formula	symmetry	case	method	remark	migration barrier at a hydrostatic volumetric strain of -1.5% [eV]	migration barrier at a hydrostatic volumetric strain of +1.5% [eV]	diffusion barrier at -2% equibiaxial strain in the (001) plane [eV]	diffusion barrier at +2% equibiaxial strain in the (001) plane [eV]	minimum hopping barrier among orientations at ε = -1% under uniaxial stress σ ∥ [100] [eV]	minimum hopping barrier among orientations at ε = +1% under uniaxial stress σ ∥ [100] [eV]
4H-silicon carbide	P6_3mc, No. 186	diffusion of interstitial silver, path: the lowest for long-range travel within one plane, charge +1	r²SCAN	a rival form or path lies close; not checked against measurements	0.495	0.428	0.349	0.604	0.415	0.473